Within RPA@r2SCAN, NbMo3Co3 in P-6m2 is found to have a mixing energy relative to Mo₄Co₃ and Nb₄Co₃ in the P6/mmm structure of -28.16 meV atom⁻¹.